DFT results

RuAl in Pm-3m, cubic (in biaxial tension in (100), equal strains in the plane, free along its normal) was studied in r²SCAN (remark: run without spin, though a magnetic state lies lower at the highest stress), where its Ru–Ru distance for the most elongated neighbor pair under 0% biaxial strain equals 2.981 Å, its Ru–Ru distance for the most elongated neighbor pair under 0.8% biaxial strain equals 3.005 Å, its Ru–Ru distance for the most elongated neighbor pair under 2% biaxial strain equals 3.041 Å, its Ru–Ru distance for the most elongated neighbor pair under 4% biaxial strain equals 3.100 Å, its Ru–Ru distance for the most elongated neighbor pair under 6% biaxial strain equals 3.160 Å and its Ru–Ru distance for the most elongated neighbor pair under 8% biaxial strain equals 3.219 Å. Ru in P63/mmc, hexagonal (in tension along [10-11], other stresses relaxed) was studied in r²SCAN, where its d(Ru–Ru) (most elongated Ru–Ru bond, tensile strain ε = 10%) equals 2.984 Å, its d(Ru–Ru) (most elongated Ru–Ru bond, tensile strain ε = 10.6%) equals 3.024 Å, its d(Ru–Ru) (most elongated Ru–Ru bond, tensile strain ε = 11.2%) equals 3.083 Å and its d(Ru–Ru) (most elongated Ru–Ru bond, tensile strain ε = 12.5%) equals 3.561 Å.